Calculated properties

At the HSE06+D3(BJ) level, triclinic C$_{24}$H$_{12}$F$_{6}$ in P$\bar{1}$, No. 2 shows a calculated smallest direct gap of 2.431 eV.
At the hybrid DFT (HSE06) level, rhombohedral CdSe$_{2}$Sn$_{3}$Te$_{2}$ in R3m, No. 160 (using the CdPb$_{3}$Se$_{2}$Te$_{2}$ cell parameters) shows a calculated smallest direct gap of 0.681 eV.